Calculated properties

formula, symmetry, system, method, remark, result
zinc-blende indium(III) antimonide, -, magnesium-for-indium substitution, r²SCAN+rVV10, -, Bader charge of the Mg atom (defect charge -1) 1.54 e
MgF2(110), -, "top Mg atom (originally bonded to 5 F) carrying 1 DME (DME = 1,2-dimethoxyethane), 1.58 nm² cell", r²SCAN+rVV10, -, Bader charge of the Mg atom 1.79 e; total Bader charge of the ligands 0.03 e; outward displacement of the Mg atom 0.14 Å; length of the Mg atom's shortest bond to the surface 1.98 Å; number of the Mg atom's remaining bonds to the surface 5
MgCl2(10-14), -, "top Mg atom (originally bonded to 5 Cl) carrying 1 py (py = pyridine), 1.56 nm² cell", r²SCAN+rVV10, -, Bader charge of the Mg atom 1.74 e; total Bader charge of the ligands 0.02 e; outward displacement of the Mg atom 0.33 Å; length of the Mg atom's shortest bond to the surface 2.44 Å; number of the Mg atom's remaining bonds to the surface 5
cubic Sc2O3, Ia-3, interstitial Mg, r2SCAN, -, Bader charge of the Mg atom (defect charge +2) 1.72 e; Bader charge of the Mg atom (defect charge +1) 1.72 e; Bader charge of the Mg atom (defect charge 0) 1.72 e
bare GaN(10-10) surface, -, "neutral Mg atom on Ga's site, 1.32 nm² cell", r²SCAN+rVV10, a carrier lies partly on the slab's underside, Bader charge of the Mg atom (in the top atomic layer) 1.70 e; Bader charge of the Mg atom (in the second atomic layer) 1.70 e; Bader charge of the Mg atom (in the third atomic layer) 1.69 e; Bader charge of the Mg atom (in the fourth atomic layer) 1.69 e; Bader charge of the Mg atom (in the sixth atomic layer) 1.69 e
bare MgO(100), -, "top Mg atom (originally bonded to 5 O) carrying 2 CF3COO (the surface has 2 H on its O atoms), 1.41 nm² cell", r²SCAN+rVV10, a state may be metastable, Bader charge of the Mg atom 1.75 e; total Bader charge of the ligands -1.95 e; outward displacement of the Mg atom 1.30 Å; length of the Mg atom's shortest bond to the surface 1.96 Å; number of the Mg atom's remaining bonds to the surface 2
hafnium dioxide, "Pca2_1, no. 29", magnesium-for-hafnium substitution, r2SCAN, -, Bader charge of the Mg atom (defect charge 0) 1.77 e; Bader charge of the Mg atom (defect charge -2) 1.78 e
hafnium zirconate, "Cmmm, no. 65", magnesium-for-hafnium substitution, r2SCAN, -, Bader charge of the Mg atom (defect charge 0) 1.77 e; Bader charge of the Mg atom (defect charge -2) 1.77 e